With r²SCAN+rVV10, we obtain for Gd3Pt5 (#189) (remark: the magnetic order is undecided) a total magnetic moment per atom of 0.0 μB per atom.
Calculations on Cr5SiB2 (#140) with r2SCAN yield a total magnetic moment per atom of 0.0 μB per atom.
Calculations on Sr4V4O11 (#15) with HSE06 yield a total magnetic moment per atom of 0.0 μB per atom.
Calculations on K2WO4 (I4/mmm) with r2SCAN yield a total magnetic moment per atom of 0.0 μB per atom.
With HSE06, we obtain for Cu4Rh3Sb(SO4)8 (#12) a total magnetic moment per atom of 0.0 μB per atom.
With r2SCAN, we obtain for La2C2F (#15) a total magnetic moment per atom of 0.0 μB per atom.
With r²SCAN+rVV10, we obtain for ErZnAsO (#129) (remark: 4f moments left out) a total magnetic moment per atom of 0.0 μB per atom.
Calculations on CaThRh4 (#216) with r2SCAN yield a total magnetic moment per atom of 0.0 μB per atom.